DFT results

## intergranular diffusion of Al along the Σ5 (310)[001] symmetrical tilt boundary in fcc Ir
RPBE results
remark: the same calculation in r2SCAN missed its lab check
solute segregation energy from the preferred site in bulk iridium (negative for binding): -0.18 eV